DFT results

Crystal	Symmetry	Case	Theory	Result
Sb$_{2}$Se$_{2}$Te	R3m	-1.2% [1-100] uniaxial strain	r2SCAN+D3(BJ)	energy relative to the unstrained cell 0.894 meV/atom; uniaxial stress, positive in tension -0.823 GPa
Ca$_{4}$TeSeF$_{4}$	Cmmm	biaxially strained by +3% in the (001) plane	PET-OMAD-S (machine-learned potential)	energy relative to the unstrained cell 8.168 meV/atom; mean in-plane stress, positive in tension 2.317 GPa
Ag$_{6}$AsPS$_{8}$	Pm	-0.8% [100] uniaxial strain	r2SCAN	energy relative to the unstrained cell 0.118 meV/atom; uniaxial stress, positive in tension -0.197 GPa
zinc-blende ZnSe	F-43m	+1.5% uniaxial strain along [111]	Stillinger-Weber (force field)	energy relative to the unstrained cell 1.276 meV/atom; uniaxial stress, positive in tension 1.183 GPa
Al$_{2}$BAs$_{3}$	P3m1	biaxially strained by +3% in the (0001) plane, cell otherwise fixed	PBEsol+D3	energy relative to the unstrained cell 19.73 meV/atom; mean in-plane stress, positive in tension 5.141 GPa
ordered Ga$_{0.6}$In$_{0.4}$Bi	I-4m2	biaxially strained by +1.6% in the (100) plane	PET-OMat-S (machine-learned potential)	energy relative to the unstrained cell 3.368 meV/atom; mean in-plane stress, positive in tension 0.911 GPa
ordered Si$_{1.5}$Ge$_{0.5}$C$_{3}$	Cm	biaxially strained by -0.75% in the (100) plane	OFR2	energy relative to the unstrained cell 1.971 meV/atom; mean in-plane stress, positive in tension -3.626 GPa
ordered Ge$_{0.5}$Si$_{0.5}$O$_{2}$	I4$_{1}$md	+2% [110] uniaxial strain	PBEsol	energy relative to the unstrained cell 2.385 meV/atom; uniaxial stress, positive in tension 4.471 GPa